interstitial H near the interface of SiO₂ on Si₀.₇₅Ge₀.₂₅(110) strained to Si (in Si₀.₇₅Ge₀.₂₅, 0.1 Å from interface 2, bonds to 2 Si in charge state +1, to 1 Si in charge state -1) was studied in HSE06 (remark: one site in one model; its depth differs with its charge; this method missed its lab check), where its +1/-1 CTL relative to the Si₀.₇₅Ge₀.₂₅ VBM equals 0.45 eV, its conduction band minimum of Si₀.₇₅Ge₀.₂₅ minus the (+1/-1) charge transition level equals 0.44 eV, its ε(+1/-1) − E_VBM, a-SiO₂ equals 4.32 eV and its (+1/-1) charge transition level below the CBM of amorphous SiO₂ equals 3.15 eV.